Calculated properties

SiO2 on Si0.75Ge0.25(001) strained to Si, Si dangling bond (backed by two Si and one Ge, a model of the Pb1 centre) with B in place of the Si near the interface, 1.0 Å into the Si0.75Ge0.25 from interface 1
functional: TASK
remark: one site in one model; shallow levels aren't counted
stable charge with the Fermi level at the VBM of Si0.75Ge0.25: 0.00 e
stable charge with the Fermi level at the CBM of Si0.75Ge0.25: -1 e